Simulation summary

We ran r²SCAN on Ag2AlGaS4 in #17 (2/2 superlattice) and found that its hole eff. mass (directional harmonic avg.) is 0.740 m0.
When tin disulfide (SnS2) in #122 is calculated with HSE06, the hole eff. mass (directional harmonic avg.) is 0.764 m0.
We ran rSCAN on CaPbP2 in I-42d and found that its hole eff. mass (directional harmonic avg.) is 0.523 m0.
We ran GGA-PBEsol on CaMgSn2O6 in #38 (1/1 superlattice) (remark: doubtful) and found that its hole eff. mass (directional harmonic avg.) is 2.514 m0.